Calculated properties

cesium dithionate (Cs2S2O6) (space group #186), (11-20) surface, terminated by O over CsSO; DFT (r2SCAN); surface energy: 0.2 J/m2
Ta4MoC4 (tantalum molybdenum carbide) (space group #87), (001) surface, terminated by Ta4MoC4 over Ta4MoC4; DFT (r2SCAN); surface energy: 2.0 J/m2
intermetallic HfTaMn2 (space group #123), (101) surface, terminated by half a plane of Ta over Mn; DFT (r2SCAN); surface energy: 2.2 J/m2
Sc2NiGeSi (space group C2/m), (010) surface, ending in Sc2NiGeSi over Sc2NiGeSi; DFT (r2SCAN); surface energy: 1.9 J/m2